{"compound": "Cs2AuMnBr6", "space_group": "I4/mmm", "system": "(100) surface, 7.7 Å film", "method": "DFT-PBEsol", "EA [eV]": 4.91}
{"compound": "Cu4GaGe", "space_group": "C2/m", "method": "DFT (r2SCAN)", "D(E) averaged from about 0.4 eV below to about 0.4 eV above E_F [states/eV per atom]": 0.218}
{"compound": "Nb2MoWSe8", "space_group": "Pm", "method": "LAK", "remark": "doubtful: it includes the strain energy of another functional's geometry", "heat of formation [eV/atom]": -0.71}
{"compound": "hafnium disulphide (HfS2)", "system": "Ti substituting for Hf (Ti_Hf) in a sheet, 25% Ti-doped", "method": "DFT (r2SCAN)", "ionization potential (IP) [eV]": 6.59}